First-principles data

HSE06 hybrid DFT run on PbTi2O6 (C2/m), N on O's site, site 4i at 0.35 0 0.89 finished: transition level above valence band (+3/+2) = 1.21 eV, transition level below conduction band (+3/+2) = 1.02 eV
r2SCAN+rVV10 with HSE06 band edges run on rock-salt lanthanum phosphide, P-site S, under the most favorable growth conditions for the defect (remark: Its formation energy is below zero at every Fermi level, so either the crystal takes up this defect in bulk, or a competing phase that would limit it isn't listed) finished: formation energy with Fermi level at valence band top (charge +1) = -0.57 eV, formation energy with Fermi level at valence band top (charge 0) = -0.45 eV
r2SCAN+rVV10 run on monoclinic germanium arsenide finished: energy above hull = 0.0 meV/atom, cohesive energy = 3.62 eV/atom, density = 5.19 g/cm³ [measured: density 5.37 g/cm³ (SiAs type, directly measured density)]
r2SCAN with HSE06 band edges run on tetragonal Cu2GaAlSe4 (I-42m, no. 121), Ga-site Si finished: transition level above valence band (+1/0) = 1.35 eV, transition level below conduction band (+1/0) = 0.02 eV